Q: What does r²SCAN+rVV10 give for the reaction O-SnCl3* + H2O → O-SnCl2(OH)* + HCl (co-reactant's ligand exchange; following O-H* + SnCl4 → O-SnCl3* + HCl; the grafted Sn is bonded to one O of the surface) on (101)-oriented alpha-cristobalite SiO₂ with a silanol number of 4.9 OH/nm2 (all single silanols) (1.63 nm² cell) (remark: not checked against measurements)?
A: The E_ads before reaction (negative = bound) is -1.09 eV, the reaction energy with reactants and products at infinite separation is 0.38 eV, the ΔE (separated reactants → adsorbed products, before desorption) is -0.12 eV and the desorption energy of the gaseous byproduct is 0.50 eV.